Calculated properties

Crystal, Space group, Theory, Remark, E_form [eV atom⁻¹]
Fe5Co4Si3, Imm2, LDA, doubtful: it includes the strain energy of another functional's geometry, -0.41
monoclinic Y2WMoSi2C, Cm, SevenNet-0 (machine-learned potential), -, -0.61